DFT results

compound	symmetry	case	theory	remark	γ_eng at τ_peak [%]
Ir	Fm-3m	(111)[-1-12] shear loading, all other σij = 0	RPBE	not checked against measurements; in r2SCAN an instability sets in before the peak	19